DFT results

compound	symmetry	system	method	remark	E<sub>surf</sub> [J m⁻²]
YSi<sub>2</sub>	Cmmm	(061) surface	DFT (r2SCAN)	-	0.81
Na2LiAlF6	P21/c	(011) surface	r2SCAN+rVV10	-	0.70
Ti<sub>4</sub>GaC<sub>2</sub>	P6<sub>3</sub>/mmc	(0001) surface	r2SCAN+rVV10	-	2.28
Zn<sub>3</sub>GaAlO<sub>6</sub>	R3m	(11-26) surface	DFT (r2SCAN)	-	1.35
BaIn	Cmcm	(010) surface	r2SCAN+rVV10	-	0.49
In<sub>3</sub>SbTe<sub>3</sub>	Cm	(20-1) surface	r2SCAN+rVV10	may be polar	0.45
pyroxene-type BiGaO<sub>3</sub>	-	(010) surface	r2SCAN+rVV10	may be polar	2.20
rosiaite-type MnSb<sub>2</sub>O<sub>6</sub>	-	(0001) surface	DFT (r2SCAN)	may be polar	1.65
lakargiite (CaZrO<sub>3</sub>)	-	(121) surface	r2SCAN+rVV10	-	1.57
Cu<sub>2</sub>HgGeTe<sub>3</sub>S	Cm	(001) surface	r2SCAN+rVV10	-	0.46
MgTiN<sub>2</sub>	R-3m	(10-14) surface	r2SCAN+rVV10	-	1.44
CdIn<sub>2</sub>GeN<sub>4</sub>	Pmn2<sub>1</sub>	(230) surface	DFT (r2SCAN)	-	1.50
double perovskite La<sub>2</sub>MgMnO<sub>6</sub>	-	(11-2) surface	r2SCAN+U	-	1.37
Ca<sub>3</sub>Ga<sub>2</sub>O<sub>6</sub>	R-3m	(10-11) surface	r2SCAN+rVV10	-	0.96
Ti<sub>2</sub>AlN MAX phase	-	(10-11) surface	DFT (r2SCAN)	-	2.09
SrCaLaBiO6	P21	(001) surface	DFT (r2SCAN)	-	1.09
chalcopyrite CdSnP<sub>2</sub>	-	(103) surface	DFT (r2SCAN)	-	0.73
SrCu<sub>4</sub>Si<sub>3</sub>	P4/mmm	(112) surface	DFT (r2SCAN)	-	1.00
SrCa(O<sub>2</sub>)<sub>2</sub>	C2	(111) surface	DFT (r2SCAN)	-	0.68
Ti<sub>3</sub>W	P2<sub>1</sub>/m	(10-2) surface	DFT (r2SCAN)	-	2.00
Tm<sub>3</sub>PbC	Pm-3m	(310) surface	DFT (r2SCAN)	-	1.36
Aurivillius-phase Sr<sub>2</sub>Bi<sub>4</sub>Ti<sub>5</sub>O<sub>18</sub>	Aea2	(010) surface	DFT (r2SCAN)	-	0.83
X1-La<sub>2</sub>SiO<sub>5</sub>	-	(010) surface	DFT (r2SCAN)	-	0.89
Ti<sub>4</sub>TaOs	P3m1	(0001) surface	DFT (r2SCAN)	-	2.14
(C4H4N2)(C2I2)	P-1	(021) surface	r2SCAN+rVV10	-	0.17
Li2AuGa	F-43m	(331) surface	DFT (r2SCAN)	-	0.86
LiCaPb	P-6m2	(0001) surface	DFT (r2SCAN)	-	0.61
CsZnI<sub>3</sub>	Cmc2<sub>1</sub>	(112) surface	r2SCAN+rVV10	-	0.23
Ca3ZnO	Cmcm	(100) surface	DFT (r2SCAN)	-	0.53
AcHf2N3	P-3m1	(01-13) surface	DFT (r2SCAN)	-	1.18
LiMgIn	P63/mmc	(11-20) surface	DFT (r2SCAN)	-	0.66
α-BaSn(PO<sub>4</sub>)<sub>2</sub>	-	(11-2) surface	r2SCAN+rVV10	-	0.87